Calculations on thermally driven ALD of RhAl by alternating exposure of the mixed aluminum/rhodium-terminated RhAl(110) surface to RhH(PF3)4 and then Al(CH3CH(CH2)CH3)3 (doses: 10 Pa for 2 s then 100 Pa for 10 s, with 5 s purges) with a mean-field microkinetic model on RPBE//rev-vdW-DF2 (worse than guessing on published processes) (remark: this model missed its lab check; growth from the precursor alone may be false; saturation is unsure, as dense layers rebuild the surface; no growth of RhAl; that may be false, as this functional puts deposition too far uphill) yield a net growth per cycle (GPC) of Al at 100 °C of 0.00 atoms/nm², a net growth per cycle (GPC) of Rh at 100 °C of 0.00 atoms/nm², a net growth per cycle (GPC) of Al at 200 °C of 0.00 atoms/nm², a net growth per cycle (GPC) of Rh at 200 °C of 0.00 atoms/nm², a net growth per cycle (GPC) of Al at 300 °C of 0.00 atoms/nm² and a net growth per cycle (GPC) of Rh at 300 °C of 0.00 atoms/nm².
Calculations on thermal ALD of RuAl on Al-terminated RuAl(100) from [RuCl2(CO)3]2, then Al(N(CH3)2)3, then H2 (doses: 10 Pa for 2 s then 100 Pa for 10 s then 100 Pa for 10 s, with 5 s purges) with a mean-field microkinetic model on r²SCAN+rVV10//rev-vdW-DF2 (worse than guessing on published processes) (remark: this model missed its lab check; growth from the precursor alone may be false; the model has no sink for the precursor's carbon, so any that stays limits growth; no growth of RuAl, with solid C favoured; that may be false, as this functional puts deposition too far uphill; the co-reactant alone keeps depositing its own metal) yield a net growth per cycle (GPC) of Al at 300 °C of 0.00 atoms/nm² and a net growth per cycle (GPC) of Ru at 300 °C of 0.00 atoms/nm².
Calculations on thermal AB-cycle ALD of NiAl (A = Ni(CO)4, B = Al(C2H5)3) on Al/Ni-terminated NiAl(110) (doses: 10 Pa for 2 s then 100 Pa for 10 s, with 5 s purges) with a mean-field microkinetic model on optB88-vdW//rev-vdW-DF2 (worse than guessing on published processes) (remark: this model missed its lab check; growth from the precursor alone may be false; the model has no sink for the precursor's carbon, so any that stays limits growth; no growth of NiAl, with solid C favoured; that may be false, as this functional puts deposition too far uphill) yield a net growth per cycle (GPC) of Al at 200 °C of 0.022 atoms/nm² and a net growth per cycle (GPC) of Ni at 200 °C of 0.017 atoms/nm².
With a mean-field microkinetic model on rev-vdW-DF2 (worse than guessing on published processes), we obtain for thermal atomic layer deposition of TiAl on the Al-terminated (110) surface of γ-TiAl by sequential exposure to TiF4 and AlH(CH3)2 (doses: 10 Pa for 2 s then 100 Pa for 10 s, with 5 s purges) (remark: this model missed its lab check; some by-products' volatility is assumed; saturation is unsure, as dense layers rebuild the surface; self-limited growth, off the film's composition, with solid TiC favoured) a net growth per cycle (GPC) of Al at 200 °C of 5.1 atoms/nm² and a net growth per cycle (GPC) of Ti at 200 °C of 2.5 atoms/nm².
Calculations on thermal AB-cycle ALD of CoAl (A = Co(CH2CHCH2)(CO)3, B = Al(C2H5)3) on Al/Co-terminated CoAl(110) (doses: 10 Pa for 2 s then 100 Pa for 10 s, with 5 s purges) with a mean-field microkinetic model on optB88-vdW//rev-vdW-DF2 (worse than guessing on published processes) (remark: this model missed its lab check; growth from the precursor alone may be false; the model has no sink for the precursor's carbon, so any that stays limits growth; unlimited, CVD-like growth from an endless supply of gas, off the film's composition, with solid C favoured) yield a net growth per cycle (GPC) of Al at 200 °C of 0.84 atoms/nm², a net growth per cycle (GPC) of Co at 200 °C of 2.1 atoms/nm², a net growth per cycle (GPC) of Al at 300 °C of 6.0 atoms/nm² and a net growth per cycle (GPC) of Co at 300 °C of 2.2 atoms/nm².
With a mean-field microkinetic model on optB88-vdW//rev-vdW-DF2 (worse than guessing on published processes), we obtain for Ti(CH3)Cl3/Al(C2H5)3 thermal ALD of Al3Ti (Ti(CH3)Cl3 dosed first) on Al-terminated Al3Ti(110) (doses: 10 Pa for 2 s then 100 Pa for 10 s, with 5 s purges) (remark: this model missed its lab check; the model has no sink for the precursor's carbon, so any that stays limits growth; saturation is unsure, as dense layers rebuild the surface; no growth of Al3Ti, with solid TiC favoured; that may be false, as this functional puts deposition too far uphill) a net growth per cycle (GPC) of Al at 100 °C of 0.00 atoms/nm², a net growth per cycle (GPC) of Ti at 100 °C of 0.00 atoms/nm², a net growth per cycle (GPC) of Al at 200 °C of 0.00 atoms/nm², a net growth per cycle (GPC) of Ti at 200 °C of 0.028 atoms/nm², a net growth per cycle (GPC) of Al at 300 °C of 0.079 atoms/nm² and a net growth per cycle (GPC) of Ti at 300 °C of 0.088 atoms/nm².
Calculations on thermal ALD of CuAl2 on Al-terminated θ-CuAl2(001) from Cu(P(CH3)3)(acac), then AlH(CH3)2 (doses: 10 Pa for 2 s then 100 Pa for 10 s, with 5 s purges, acac: acetylacetonate) with a mean-field microkinetic model on RPBE//rev-vdW-DF2 (worse than guessing on published processes) (remark: this model missed its lab check; the precursor already loosens a ligand as it lands; the model has no sink for the precursor's carbon, so any that stays limits growth; saturation is unsure, as dense layers rebuild the surface; the cycles deposit an excess of the co-reactant's metal, with solid Al2O3 favoured; the co-reactant alone keeps depositing its own metal) yield a net growth per cycle (GPC) of Al at 400 °C of 1700 atoms/nm² and a net growth per cycle (GPC) of Cu at 400 °C of 0.00 atoms/nm².
With a mean-field microkinetic model on optB88-vdW//rev-vdW-DF2 (worse than guessing on published processes), we obtain for thermal ABC-type ALD of IrAl (A = IrF6, B = AlCl3, C = H2) on Al/Ir-terminated IrAl(110) (doses: 10 Pa for 2 s then 100 Pa for 10 s then 100 Pa for 10 s, with 5 s purges) (remark: this model missed its lab check; saturation is unsure, as dense layers rebuild the surface; self-limited growth, off the film's composition) a net growth per cycle (GPC) of Al at 300 °C of 0.00 atoms/nm², a net growth per cycle (GPC) of Ir at 300 °C of 0.33 atoms/nm², a net growth per cycle (GPC) of Al at 400 °C of 0.00 atoms/nm² and a net growth per cycle (GPC) of Ir at 400 °C of 1.9 atoms/nm².
With a mean-field microkinetic model on rev-vdW-DF2 (worse than guessing on published processes), we obtain for thermal ABC-type ALD of Al3Sc (A = ScI3, B = AlCl3, C = H2) on Al/Sc-terminated Al3Sc(111) (doses: 10 Pa for 2 s then 100 Pa for 10 s then 100 Pa for 10 s, with 5 s purges) (remark: this model missed its lab check; saturation is unsure, as dense layers rebuild the surface; no growth of Al3Sc, with solid ScCl3 favoured; that may be false, as this functional puts deposition too far uphill; not yet steady; growth may be false, as a reactant would probably just condense) a net growth per cycle (GPC) of Al at 200 °C of -0.019 atoms/nm² and a net growth per cycle (GPC) of Sc at 200 °C of -0.0063 atoms/nm².